Simulation summary

delta-Pd2Al3 (P-3m1), (0001) surface, 15.7 Å film | r2SCAN meta-GGA | work function: 4.42 eV
TiMoC (I-4m2), (100) surface, 6.3 Å film | DFT (PBEsol) | work function: 4.05 eV
(101) tetragonal YBa2Cu3O6 surface (P4/mmm), 7.4 Å thin film | r2SCAN meta-GGA | work function: 4.15 eV
(101) cupric oxide surface (P42/mmc), 10.2 Å thin film | PW91 | work function: 5.63 eV; vs experiment: CuO (tenorite, C2/c): work function = 5.3 eV
NbSSe (P63mc), ultrathin sheet, 2-layer stack | DFT (PBE) (remark: doubtful) | work function: 5.86 eV
ε-FeSi (P213), (001) surface, 11.0 Å film | optB86b-vdW (remark: doubtful) | work function: 4.75 eV
Ag2NiSn (Pmn21), (100) surface, 9.1 Å film | r2SCAN meta-GGA | work function: 4.53 eV
(10-10) NiAs-type vanadium phosphide surface, 8.0 Å thin film | DFT (PBEsol) | work function: 4.84 eV
AgIn, slab cut parallel to the (100) plane, thickness ≈ 7 Å, indices referred to the ordered cell, Sn substituted for the outermost In | DFT (PBEsol) | work function: 4.32 eV
VNbCN (P3m1), (11-20) surface, 7.3 Å film | DFT (PBE) | work function: 3.94 eV
(110) L21 ScCu2In surface, 8.9 Å thin film | DFT (PBEsol) | work function: 4.03 eV
TaGeSi (P3212), (0001) surface, 13.4 Å film | DFT (PBE) | work function: 4.31 eV
Sc4InN5 (C2/m), (100) surface, 18.4 Å film | DFT (PBE) | work function: 3.03 eV
(10-10) AuFeTe2 surface (P-3m1), 14.3 Å thin film | DFT (PBEsol) (remark: doubtful) | work function: 4.76 eV
Cu (Fm-3m), (111) surface, 4.1 Å film | DFT (PBE) (remark: doubtful: the k-mesh, or the interpolation on it, may be too coarse) | work function: 4.79 eV; vs experiment: work function = 4.76 eV ((111) face, photoelectric)
silver, slab cut parallel to the (10-10) plane, ~7 Å thick, outermost Ag replaced by Al | DFT (PBEsol) | work function: 4.65 eV